Computed values

When InCuS2 (I-42d) is measured, the ionisation energy is 5.05 eV. At the DFT-r2SCAN level, a (010)-oriented InCuS2 surface (Pna21) (outermost layer S, subsurface CuIn, from the bulk band edges) shows a VBM depth below vacuum of 5.1 eV.
According to r²SCAN+rVV10, the (011) surface of Cs3HgBr5 (Pnma) (ending in Br over Br and Cs, from the bulk band edges) has a VBM depth below vacuum of 6.5 eV.
At the r²SCAN+rVV10 level, a (001)-oriented VRbP2S7 surface (C2) (outermost layer a half-occupied layer of Rb, subsurface S, from the bulk band edges) shows a VBM depth below vacuum of 4.2 eV.
According to DFT-HSE06, a (101)-oriented chalcopyrite SnMgAs2 surface (I-42d) (outermost layer a half-occupied layer of As, subsurface Mg, As and Sn, from the bulk band edges) has a VBM depth below vacuum of 4.9 eV.
At the DFT-HSE06 level, a (100)-oriented Cs2Te2 surface (Pbam) (outermost layer Cs, subsurface Te, from the bulk band edges) shows a VBM depth below vacuum of 2.6 eV.
According to DFT-HSE06, a (31-2)-oriented MnMg4O5 surface (C2/m) (outermost layer MnMg4O5, subsurface MnMg4O5, from the bulk band edges) has a VBM depth below vacuum of 4.3 eV.
At the DFT-r2SCAN level, a (011)-oriented Sn2MgF6 surface (P21/c) (outermost layer F, subsurface F and Sn, from the bulk band edges) shows a VBM depth below vacuum of 6.5 eV.
According to DFT-r2SCAN, a (112)-oriented VAlO4 surface (I-4) (outermost layer a half-occupied layer of O, subsurface 2 O and AlV, from the bulk band edges) has a VBM depth below vacuum of 8.9 eV.
According to r²SCAN+U, a (111)-oriented TaCoSr2O6 surface (Fm-3m) (outermost layer a half-occupied layer of Co, subsurface SrO3, from the bulk band edges) has a VBM depth below vacuum of 5.2 eV.
At the DFT-HSE06 level, a (001)-oriented ZnMgSi2As4 surface (I-4) (outermost layer a half-occupied layer of As, subsurface ZnSi, from the bulk band edges) shows a VBM depth below vacuum of 5.8 eV.
At the DFT-r2SCAN level, a (001)-oriented Al2SrO4 surface (C2) (outermost layer Sr, subsurface O, from the bulk band edges) shows a VBM depth below vacuum of 6.2 eV.
At the DFT-HSE06 level, a (11-20)-oriented CdHgTe2 surface (P3m1) (outermost layer CdHgTe2, subsurface CdHgTe2, from the bulk band edges) shows a VBM depth below vacuum of 5.4 eV.
At the r²SCAN+rVV10 level, a (110)-oriented Al4SbAs3 surface (P-43m) (outermost layer Al2SbAs, subsurface Al2As2, from the bulk band edges) shows a VBM depth below vacuum of 5.5 eV.
At the DFT-r2SCAN level, a (10-11)-oriented CaAs2O6 surface (P-31m) (outermost layer O, subsurface O and As, from the bulk band edges) shows a VBM depth below vacuum of 8.3 eV.
According to DFT-r2SCAN, a (010)-oriented double perovskite TaAlCa2O6 surface (outermost layer a half-occupied layer of O, subsurface a half-occupied layer of O, Ca, O, AlTa, O, Ca and 2 O, from the bulk band edges) has a VBM depth below vacuum of 7.8 eV.
According to r²SCAN+rVV10, a (010)-oriented CrO3 surface (Ama2) (outermost layer O, subsurface O, from the bulk band edges) has a VBM depth below vacuum of 8.7 eV.
At the DFT-HSE06 level, a (100)-oriented Na4Ge2Se5 surface (P-1) (outermost layer a half-occupied layer of Na, subsurface Se and Na, from the bulk band edges) shows a VBM depth below vacuum of 5.3 eV.
At the DFT-r2SCAN level, a (110)-oriented cubic Sr2Si surface (Fm-3m) (outermost layer Sr2Si, subsurface Sr2Si, from the bulk band edges) shows a VBM depth below vacuum of 3.2 eV.
At the DFT-r2SCAN level, a (20-25)-oriented ilmenite-type VCuO3 surface (R-3) (outermost layer 2 O, subsurface Cu, from the bulk band edges) shows a VBM depth below vacuum of 5.7 eV.
According to DFT-r2SCAN, a (10-17)-oriented surface of smithsonite (ZnCO3) (outermost layer a half-occupied layer of ZnO2, subsurface CO and ZnO2, from the bulk band edges) has a VBM depth below vacuum of 7.3 eV.
At the DFT-HSE06 level, a (010)-oriented V2HfO6 surface (C2/m) (outermost layer V2HfO6, subsurface V2HfO6, from the bulk band edges) shows a VBM depth below vacuum of 6.7 eV.
At the DFT-HSE06 level, a (10-10)-oriented Mg2BaSb2 surface (P-3m1) (outermost layer a half-occupied layer of Ba, subsurface MgSb, from the bulk band edges) shows a VBM depth below vacuum of 3.2 eV.
According to r²SCAN+U, a (100)-oriented NiMg3O4 surface (Pm-3m) (outermost layer Mg2O2, subsurface MgNiO2, from the bulk band edges) has a VBM depth below vacuum of 5.1 eV.
According to DFT-HSE06, a (110)-oriented Be3ZnSe4 surface (P-43m) (outermost layer Se, subsurface 2 Be, from the bulk band edges) has a VBM depth below vacuum of 6.5 eV.
At the r²SCAN+rVV10 level, a (11-20)-oriented Mg4TeSe3 surface (R3m) (outermost layer Mg4TeSe3, subsurface Mg4TeSe3, from the bulk band edges) shows a VBM depth below vacuum of 5.6 eV.
According to DFT-HSE06, a (001)-oriented B-V2O5 surface (outermost layer O, subsurface O, from the bulk band edges) has a VBM depth below vacuum of 8.6 eV.
According to r²SCAN+rVV10, the (01-1) surface of AgBSe2 (P-1) (ending in Se over Ag, from the bulk band edges) has a VBM depth below vacuum of 5.2 eV.
According to DFT-HSE06, a (20-1)-oriented RbSb2 surface (C2/m) (outermost layer Rb, subsurface Sb, from the bulk band edges) has a VBM depth below vacuum of 3.0 eV.
At the DFT-HSE06 level, a (010)-oriented MgCl2O8 surface (P21/c) (outermost layer O, subsurface Cl and O, from the bulk band edges) shows a VBM depth below vacuum of 10.9 eV.
At the DFT-r2SCAN level, a (100)-oriented Mo2YCsO8 surface (P2/c) (outermost layer a half-occupied layer of Cs, subsurface O, from the bulk band edges) shows a VBM depth below vacuum of 5.2 eV.
According to DFT-HSE06, the (100) surface of LiN3 (C2/m) (ending in N over LiN, from the bulk band edges) has a VBM depth below vacuum of 6.8 eV.
According to DFT-HSE06, a (110)-oriented AlAgTeS surface (Cc) (outermost layer Ag, subsurface Te, from the bulk band edges) has a VBM depth below vacuum of 5.7 eV.